Computed values

alpha-quartz O2Si, C_Si-Ga_Si pair, charge 0, spin 1/2, about C1 symmetry, nucleus: O with 1 Si at 1.66 Å, with the most spin
functional: HSE
site-projected net spin of p character (PAW sphere): 0.720 electrons

monoclinic HfO2 (space group P21/c), F on O's site next to N on O's site, charge +1, spin 1/2, on the O site with 3 Hf at a mean 2.08 Å and the O site with 3 Hf at a mean 2.08 Å, about C1 symmetry, nucleus: O with 3 Hf at 2.06 to 2.16 Å, 2.75 Å from the atom with the most spin
functional: HSE
remark: this charge is never the stable one
site-projected net spin of p character (PAW sphere): 0.016 electrons

beta-N4Si3 (space group No. 176), Ge_Si-V_N pair, charge 0, spin 1/2, on the N site with 3 Si at a mean 1.73 Å, about Cs symmetry, nucleus: N with 3 Si at 1.71 to 1.72 Å, 4.69 Å from the atom with the most spin
functional: HSE
site-projected net spin of p character (PAW sphere): 0.053 electrons

α-Al2O3, C_Al-N_O pair, charge -1, spin 1/2, about C1 symmetry, nucleus: O with 1 C at 1.44 Å and 3 Al at 1.95 to 2.12 Å, 1.44 Å from the atom with the most spin
functional: HSE
remark: this charge is never the stable one
site-projected net spin of p character (PAW sphere): 0.027 electrons